Within SCAN, ordered Sn0.5Ge0.5N [Ima2, orthorhombic] is found to have a calculated direct band gap of 1.620 eV.
the TaVO5(010) surface [P21/m, monoclinic] (thickness t = 9.3 Å) was studied in HSE06, where its calculated direct band gap equals 2.640 eV.
Within HSE06, ScGeBiTe4 [R3m, rhombohedral] is found to have a calculated direct band gap of 1.116 eV.
Within HSE06, Ru2Sb2TeS [P21, monoclinic] is found to have a calculated direct band gap of 1.403 eV.